Computed values

W2RuN in P-6m2 by DFT-r2SCAN -> room-temperature resistivity 32.5 uOhm cm
TiTaMo3 in Fmm2 by DFT-HSE06 -> theoretical energy band gap 0.00 eV
SnSi3O8 in Cmmm, on the lattice of GeSi3O8 by DFT-PBEsol -> theoretical energy band gap 4.42 eV
Na2SnZrSe4 in P2/m by rSCAN (remark: doubtful: it includes the strain energy of another functional's geometry) -> enthalpy of formation -1.23 eV/atom
RbMgAgTe2 in I-4m2 by G0W0+BSE -> BSE refractive index at 589 nm 2.664
LiScPb2O6 in R3 by DFT-PBEsol -> enthalpy of formation -1.73 eV/atom
KRb2Ag3Sb2 in R-3m by DFT-r2SCAN -> static εr 13.2
Fe2Ni3 in I4/mmm by DFT-PBEsol -> net magnetic moment μ 1.39 μB per atom [lab value: Fe0.4Ni0.6 (alloy, Fm-3m): saturation moment per atom 1.45 μB]